Calculated properties

Calculations on LaPdGe2Si (I4mm) with optB88-vdW yield a volume of 20.5 Å³ per atom.
With r2SCAN+rVV10, we obtain for ordered Cd0.5Zn0.5Te (P3m1) a calculated band gap of 0.00 eV.